DFT results

Cs4RhO4 (C2/m) by GGA-PBEsol -> calculated band gap 0.31 eV
Ba2SnBi2 (P4/mbm) by HSE -> calculated band gap 0.00 eV
SrTiF6 (11-20) (R-3m), 7.2 Å film by GGA-PBEsol -> calculated band gap 4.83 eV
V2MoFe (Fm-3m), (110) surface, 6.2 Å film by HISS+SOC -> calculated band gap 0.00 eV